Simulation summary

With r2SCAN+rVV10//rev-vdW-DF2, we obtain for MoF$_5$* dissociation to MoF$_4$* + F* on O/Mo(110) with 10.7 O atoms/nm² (1.12 nm² cell) (remark: the same calculation in rev-vdW-DF2 missed its lab check on clean surfaces' barriers; the layer has a lower arrangement that the search missed; the barrier may be too high, as the path starts above the reactants' lowest state; the layer rearranges into a higher form than its reference, and a lower one may exist) an energy of the activated complex relative to the reactant in the gas phase of -1.17 eV and a coverage-induced shift of the transition-state energy from its clean-surface value, both relative to the gas phase of 3.27 eV.